We ran SCAN on ordered Ga0.2Al0.8P in I-4m2 (remark: doubtful) and found that its effective mass of electrons is 0.33 m_e.
When Sr3Sc2O5Te in P4/mmm is calculated with r2SCAN+D3(BJ)-ATM, the effective mass of electrons is 0.48 m_e.
When Cs3LaLu2S6 in Cm is calculated with HSE06 hybrid DFT (remark: doubtful), the effective mass of electrons is 0.53 m_e.
We ran r2SCAN meta-GGA on In3BP3As in Amm2 and found that its effective mass of electrons is 0.08 m_e.
We ran r2SCAN meta-GGA on LiN3 in I4/mcm and found that its effective mass of electrons is 1.01 m_e.
We ran r2SCAN+SOC on Na2SnH6 in Fm-3m and found that its effective mass of electrons is 0.33 m_e.
When Ca3MgAsSe2Cl in Immm is calculated with MVS (remark: doubtful), the effective mass of electrons is 0.42 m_e.
We ran r2SCAN meta-GGA on SrGe2Br5Cl in Cm (remark: doubtful) and found that its effective mass of electrons is 0.71 m_e.
When Pb2SeBr2 in R-3m is calculated with GLLB-SC, the effective mass of electrons is 0.33 m_e.
We ran r2SCAN+SOC on BaCaPF in P4/nmm and found that its effective mass of electrons is 1.08 m_e.
We ran rVV10 on ordered ZnCl1.5Br0.5 in Pmm2 and found that its effective mass of electrons is 0.33 m_e.
When BeAg2I2Br2 in Fmm2 is calculated with DFT-LDA, the effective mass of electrons is 0.25 m_e.
We ran GGA-PBEsol on ScLu2AlO6 in C2/m and found that its effective mass of electrons is 0.55 m_e.
We ran mTASK on SrAl2TeSe3 in Aem2 and found that its effective mass of electrons is 0.42 m_e.
We ran r2SCAN meta-GGA on ordered Cd2BeS0.5Te2.5 in P3m1 and found that its effective mass of electrons is 0.17 m_e.
We ran optB88-vdW on KSnBrI2 in P2_1/m and found that its effective mass of electrons is 0.66 m_e.
When Ba2Ag2Cd2S5 in C2/m is calculated with SG4, the effective mass of electrons is 0.22 m_e.
We ran r2SCAN meta-GGA on SrCaMgAsBi in Cmc21 (remark: doubtful) and found that its effective mass of electrons is 0.33 m_e.
When MgAl2ZrO6 in P-3m1 is calculated with r2SCAN meta-GGA (remark: doubtful), the effective mass of electrons is 5.05 m_e.
When CaBiS3 in C2/m is calculated with r2SCAN meta-GGA, the effective mass of electrons is 0.49 m_e.
When HgCd2STe2 in C2 is calculated with GGA-PBEsol (remark: doubtful: the gap is so narrow that the bands may be inverted), the effective mass of electrons is 0.29 m_e.
We ran r2SCAN meta-GGA on RbK4CuO2S in P4/mmm (remark: doubtful) and found that its effective mass of electrons is 0.76 m_e.
We ran r2SCAN+rVV10 on ordered ScAl0.75Ga0.25O3 in P-1 and found that its effective mass of electrons is 3.41 m_e.
When Rb2LaScS4 in P2/m is calculated with r2SCAN meta-GGA (remark: doubtful), the effective mass of electrons is 0.74 m_e.
We ran r2SCAN meta-GGA on CsAlTe2 in C2/c and found that its effective mass of electrons is 0.70 m_e.
We ran r2SCAN+D3(BJ) on Cd4MgHgSe5Te in Cm and found that its effective mass of electrons is 0.09 m_e.
When ordered Rb0.5K0.5NbO3 in I4mm is calculated with r2SCAN meta-GGA (remark: doubtful), the effective mass of electrons is 0.44 m_e.
We ran MS2 on ScSeCl in Pmmn and found that its effective mass of electrons is 1.79 m_e.
We ran r2SCAN meta-GGA on Cd4BeS4Se in R3m and found that its effective mass of electrons is 0.17 m_e.
When In2Ga4NP4As in P1 is calculated with r2SCAN+D3(BJ)+SOC, the effective mass of electrons is 0.09 m_e.
We ran LAK on ZrSi4C5 in I-4 and found that its effective mass of electrons is 1.02 m_e.
When TaPtGa in F-43m is calculated with GGA-PBEsol, the effective mass of electrons is 0.19 m_e.